Calculated properties

At the DFT (PBEsol) level, Heusler CeAg2In shows a lowest optical phonon at the zone centre (negative if imaginary) of 91.55 cm⁻¹. At the PET-MAD-S 1.6 (machine-learned potential) level, Pb3Ge2Se2Te3 (Imm2) shows a lowest optical phonon at the zone centre (negative if imaginary) of -107.2 cm⁻¹. According to PET-OMAD-S (machine-learned potential), Y3Mg2In (P4/mmm) has a lowest optical phonon at the zone centre (negative if imaginary) of 79.11 cm⁻¹. At the DFT (PBEsol) level, CaSnF6 (P312) (at 4 GPa) shows a lowest optical phonon at the zone centre (negative if imaginary) of 68.05 cm⁻¹, a mean electronic relative permittivity of 2.236, a long-wavelength refractive index (mean over directions) of 1.496 and a birefringence (extraordinary less ordinary index) of 0.024. At the DFT (PBEsol) level, Cs2RbTlPd2S4 (Cm) shows a lowest optical phonon at the zone centre (negative if imaginary) of 32.93 cm⁻¹. According to r²SCAN+rVV10, Mo4Se5Te3 (P3m1) has a lowest optical phonon at the zone centre (negative if imaginary) of 16.00 cm⁻¹. At the r2SCAN meta-GGA level, NbSi4GeC4 (Cm) shows a lowest optical phonon at the zone centre (negative if imaginary) of 115.0 cm⁻¹. According to r2SCAN meta-GGA, B2Al4P5As (P3m1) (-0.75% biaxial strain in the (0001) plane) has a lowest optical phonon at the zone centre (negative if imaginary) of 61.79 cm⁻¹. According to r2SCAN meta-GGA, HgMoO4 (C2/c) (+2.4% uniaxial strain along [100], other dimensions held) has a lowest optical phonon at the zone centre (negative if imaginary) of 61.16 cm⁻¹, a mean electronic relative permittivity of 4.987 and a long-wavelength refractive index (mean over directions) of 2.233. According to PET-OMat-S (machine-learned potential), Ag2ScGe (P4/mmm) has a lowest optical phonon at the zone centre (negative if imaginary) of 60.68 cm⁻¹. According to r2SCAN meta-GGA, SrZnNBr (R-3m) has a lowest optical phonon at the zone centre (negative if imaginary) of -55.95 cm⁻¹, a mean electronic relative permittivity of 5.870 and a long-wavelength refractive index (mean over directions) of 2.423. According to DFT-LDA, TlGaSSe (P6_3mc) (+3.6% biaxial strain in the (0001) plane) has a lowest optical phonon at the zone centre (negative if imaginary) of 19.53 cm⁻¹. According to r²SCAN+D3(BJ), Hf2TiSe3Te3 (P3m1) (+3% uniaxial strain along [11-20]) has a lowest optical phonon at the zone centre (negative if imaginary) of 17.21 cm⁻¹. At the HSE06 hybrid DFT level, SrGaN (P4/nmm) shows a lowest optical phonon at the zone centre (negative if imaginary) of 59.85 cm⁻¹. At the DFT-LDA level, Cs2LiAlCl6 (Fm-3m) shows a lowest optical phonon at the zone centre (negative if imaginary) of 64.54 cm⁻¹. According to DFT (PBEsol), Ta2Nb3CN4 (P3m1) has a lowest optical phonon at the zone centre (negative if imaginary) of 97.21 cm⁻¹, a resistivity from phonons at 300 K (in the basal plane) of 15.64 μΩ cm, a resistivity from phonons at 300 K (along c) of 102.8 μΩ cm, an electron-phonon coupling constant λ of 0.202 and an electrons' mean free path at 300 K of 9.615 nm.